We ran GGA-PBEsol on SbGa3P4 (P3m1) and found that its electronic DOS in a window of about ±0.2 eV centered on the Fermi energy is 0.323 states/eV per atom.
We ran GGA-PBEsol on Cs2LiAgThO4 (Cm) and found that its static ε_r is 13.6.
When As2SO6 (C2/c) is calculated with r²SCAN, the formation energy per atom is -1.25 eV per atom. Experiment gives As2SO6 (phase not stated) a formation enthalpy of -1194.3 kJ/mol, or -1.3754 eV/atom (298.15 K).
We ran SevenNet-l3i5 (machine-learned potential) on Ta3Nb2Au (P4/mmm) (remark: doubtful: it relaxed to a cell whose proportions differ from the given one's by over 8%) and found that its shear modulus (VRH average) is 31.60 GPa, its Young's modulus E in the Hill approximation is 89.78 GPa, its c11 is 226.6 GPa, its c12 is 165.6 GPa, its c13 is 174.6 GPa and its c33 is 214.1 GPa.